DFT results

At the HSE06+D3 level, AsInSe3 (Cmc21, orthorhombic) shows a calculated band gap of 1.15 eV.

According to r2SCAN+rVV10, LiO12P3Sb2 (P21/c, monoclinic) has a calculated band gap of 3.27 eV.

According to HSE06 hybrid DFT, CuHf2N (Cmcm, orthorhombic) has a calculated band gap of 0.00 eV.

According to HSE06 hybrid DFT, BiFeSb14Te24 (Cm, monoclinic) has a calculated band gap of 0.00 eV.

According to rev-vdW-DF2, Bi2SiTe4 (R-3m, rhombohedral) has a calculated band gap of 0.47 eV.

At the r2SCAN meta-GGA level, ordered W0.125Mo0.875 (R-3m, rhombohedral) shows a calculated band gap of 0.00 eV.

According to HSE06 hybrid DFT, double perovskite GeLa2MgO6 has a calculated band gap of 5.99 eV.

According to HSE06 hybrid DFT, Ca7F48InNb8 (P-1, triclinic) has a calculated band gap of 0.00 eV.

According to GW (G0W0 from r2SCAN), K3Tl(TeO3)2 (P-3) (start: r²SCAN) has a calculated band gap of 5.12 eV.

According to HSE06 hybrid DFT, Ba2GeTe2Se2 (P21/m) has a calculated band gap of 1.55 eV.

According to DD-r2SCANH with spin-orbit coupling, Be3Te4Zn (P-43m, cubic) has a calculated band gap of 2.68 eV.

According to DD-r2SCANH with spin-orbit coupling, Se2TeZn3 (Cc, monoclinic) has a calculated band gap of 2.43 eV.